Computed values

Calculations on WRu2Al in Fm-3m with DFT (r2SCAN) yield an average Fermi velocity of 2.399 10⁵ m/s.
Calculations on D022 Al3V (-1.6% [110] uniaxial strain) with DFT (r2SCAN) yield an average Fermi velocity of 2.272 10⁵ m/s, an E(ε) − E(0) of 3.776 meV/atom and a σ_uniaxial (tensile > 0) of -5.362 GPa.
With vdW-DF-C09, we obtain for hcp Mg (remark: doubtful) an average Fermi velocity of 10.58 10⁵ m/s.
Calculations on Al3Ag in No. 65 with DFT-PBE (remark: doubtful) yield an average Fermi velocity of 10.81 10⁵ m/s.
With DFT-PBE, we obtain for CrB-type CaSi in No. 63 (under 2 GPa) (remark: doubtful) an average Fermi velocity of 3.471 10⁵ m/s.
With RPBE+D3, we obtain for hcp Cd ((10-10) biaxial strain, ε = -0.75%) an average Fermi velocity of 11.82 10⁵ m/s and an avg. in-plane stress (+ = tension) of -0.404 GPa.
Calculations on In3Lu in No. 221 with DFT-PBEsol (remark: doubtful) yield an average Fermi velocity of 7.275 10⁵ m/s.
With DFT-PBE, we obtain for TiS in No. 187 an average Fermi velocity of 2.348 10⁵ m/s.
Calculations on NiAs-type TiAs in P63/mmc with WC+SOC (remark: doubtful) yield an average Fermi velocity of 2.711 10⁵ m/s.
With DFT-PBEsol, we obtain for BaGe in No. 63 (remark: doubtful) an average Fermi velocity of 3.157 10⁵ m/s, a polarization-averaged intraband plasma energy of 2.036 eV and a direction-averaged resistivity scaling figure of merit (ρ0λ) of 51.47 10⁻¹⁶ Ω m².
With DFT-PBEsol, we obtain for Ir3Si in No. 221 (same cell size and shape as Ni3Si) (remark: doubtful) an average Fermi velocity of 4.139 10⁵ m/s.
Calculations on β1-Ni3Si with DFT (LDA) yield an average Fermi velocity of 1.550 10⁵ m/s.
With DFT (r2SCAN), we obtain for α-Ta2C in No. 164 (+3% [0001] uniaxial strain) (remark: doubtful) an average Fermi velocity of 4.256 10⁵ m/s.
Calculations on Cu2MoTi in No. 187 (same cell size and shape as TiTaCu2) with WC (remark: doubtful) yield an average Fermi velocity of 2.490 10⁵ m/s.
With DFT (LDA), we obtain for CaCuSe2 in P4/mmm an average Fermi velocity of 5.872 10⁵ m/s.
With DFT (r2SCAN), we obtain for nickeline (NiAs) (+2% (0001) biaxial strain, out-of-plane dimension fixed) (remark: doubtful) an average Fermi velocity of 5.500 10⁵ m/s.
With DFT-PBEsol, we obtain for 3C-Ag an average Fermi velocity of 14.14 10⁵ m/s, a Voigt–Reuss–Hill shear modulus of 35.65 GPa, an aggregate Young's modulus Y (VRH) of 97.27 GPa, a C11 of 144.6 GPa, a C12 of 106.7 GPa and a C44 of 54.34 GPa. In the lab, it shows a shear modulus of 27 GPa, a Young's modulus of 82.7 GPa (293 K, isotropic aggregate), a C11 of 120 GPa (fcc, single crystal, 298 K), a C12 of 89.4 GPa (single crystal) and a C44 of 46.1 GPa (single crystal).
With AM05, we obtain for ZrS in No. 129 ([100]–[001] shear strain: +4.5%) (remark: doubtful) an average Fermi velocity of 5.008 10⁵ m/s.
Calculations on B2 PdMg with DFT (r2SCAN) (remark: doubtful) yield an average Fermi velocity of 6.475 10⁵ m/s.
With DFT (r2SCAN), we obtain for AuCu3-type Pd3Mg (remark: doubtful) an average Fermi velocity of 3.708 10⁵ m/s.
Calculations on Pb in I41/amd with LDA (VWN) (remark: doubtful) yield an average Fermi velocity of 11.65 10⁵ m/s.
Calculations on Cu2TaTi in No. 187 with r2SCAN+rVV10 (remark: doubtful) yield an average Fermi velocity of 2.644 10⁵ m/s.
With revPBE, we obtain for PtCuAg in No. 216 (remark: doubtful) an average Fermi velocity of 4.405 10⁵ m/s.
Calculations on PtCu in No. 187 with DFT (r2SCAN) yield an average Fermi velocity of 7.890 10⁵ m/s, a polarization-averaged intraband plasma energy of 7.118 eV, an in-plane Drude plasma frequency of 7.906 eV, an unscreened plasma frequency along c of 5.195 eV, a direction-averaged resistivity scaling figure of merit (ρ0λ) of 8.089 10⁻¹⁶ Ω m² and a ρ0λ within the basal plane of 6.743 10⁻¹⁶ Ω m².
Calculations on NaPd in Fd-3m with DFT (LDA) yield an average Fermi velocity of 4.750 10⁵ m/s.
With AM05, we obtain for AuCu3-type In3Y (remark: doubtful) an average Fermi velocity of 6.488 10⁵ m/s.